monoclinic Mg3InLa2PtLi in Cm, No. 8; r2SCAN meta-GGA (remark: doubtful: the cell and its end members may not have kept one structure); energy of mixing ΔE_mix (reference states: Mg4La2PtLi and In4La2PtLi, both in space group Amm2) -11.81 meV/atom